Simulation summary

- Heusler Co2FeGe (Fm-3m, cubic): DFT (r2SCAN) theoretical band gap Eg 0.00 eV
- Mg3Zn3SSe5 (Cm, monoclinic), 2/2 SL: DFT (r2SCAN) theoretical band gap Eg 2.33 eV
- TiGeO4 (I-4m2, tetragonal), 1/1 SL: hybrid DFT (HSE06) theoretical band gap Eg 4.12 eV
- InGaSe2 (Pmn21, orthorhombic): HSE06@PBE theoretical band gap Eg 1.24 eV
- TaVC2 (P-6m2, hexagonal): AM05 theoretical band gap Eg 0.00 eV
- WSeTe, two-dimensional crystal: rev-vdW-DF2 theoretical band gap Eg 1.43 eV
- InSbSe2Te, two-dimensional crystal, 0°-stacked bilayer with Te directly above non-interfacial Se: hybrid DFT (HSE06) (remark: doubtful: the step to a band edge, which was taken from another method's bands, may not hold here) theoretical band gap Eg 0.32 eV
- Sc2ZrAs2S2 (Pmmm): WC theoretical band gap Eg 0.00 eV
- SiO2 (Fd-3m): hybrid DFT (HSE06) theoretical band gap Eg 7.21 eV [expt.: SiO2 (phase not stated): band gap = 9.0 eV (indirect)]
- Bi2S3, two-dimensional crystal: PBE+D3 theoretical band gap Eg 1.11 eV
- PtSSe, two-dimensional crystal, parallel bilayer, Se-on-Se stacking: hybrid DFT (HSE06) theoretical band gap Eg 0.92 eV
- InBN2 (P3m1, trigonal): HSE06@PBE theoretical band gap Eg 1.83 eV
- InSe, two-dimensional crystal, bilayer, one layer rotated by 180°, Se directly above Se: hybrid DFT (HSE06) theoretical band gap Eg 2.01 eV
- TiGaAl2Sb2As2 (P-4m2, tetragonal), 2/2 SL: DFT (r2SCAN) theoretical band gap Eg 0.00 eV
- Bi2Te2Se, two-dimensional crystal, parallel bilayer, Te-on-Te stacking: hybrid DFT (HSE06) theoretical band gap Eg 1.10 eV
- NbW2 (Fmmm, orthorhombic): PW91 theoretical band gap Eg 0.00 eV